Calculated properties

Task: estimate the evGW@r2SCAN result for Y2OSeF2 in No. 166.
Answer: computed band gap 4.79 eV

Q: What does PBEsol give for Sr10MgCd in No. 139 (lattice parameters set to Ca10MgCd values)?
A: The computed band gap is 0.00 eV.

Q: What does RS-DDH give for BaAlGaB2O7 in No. 146?
A: The computed band gap is 8.18 eV.

Q: What does r2SCAN+SOC give for HfRhPt in Imm2 (on the lattice of TaRhPt)?
A: The computed band gap is 0.00 eV.

Task: estimate the HSE06 result for Y3HfAl8 in No. 156.
Answer: computed band gap 0.00 eV

Task: estimate the rev-vdW-DF2 result for KLa2NbO6 in No. 12 (-2% (001) biaxial strain).
Answer: computed band gap 3.73 eV

Task: estimate the LDA result for KTaO3 (KTO) in No. 65.
Answer: computed band gap 2.08 eV
In experiments on KTaO3 (Pm-3m), the band gap is 3.6 eV (n-type).

Task: estimate the M06-SX result for P2SSe2 in R-3m (on the lattice of As2SSe2).
Answer: computed band gap 0.50 eV

Task: estimate the WC result for CuAg in No. 141.
Answer: computed band gap 0.00 eV

Task: estimate the r2SCAN result for CaZn4Se4Te in No. 44 (+3% shear deformation between [100] and [010]).
Answer: computed band gap 1.52 eV

Q: What does HSE06 give for HfSH2 in No. 160?
A: The computed band gap is 1.04 eV.

Q: What does r2SCAN+D3(BJ)-ATM+SOC give for In6P2As3Sb in No. 115 (remark: doubtful: the gap is so narrow that the bands may be crossed or inverted)?
A: The computed band gap is 0.06 eV.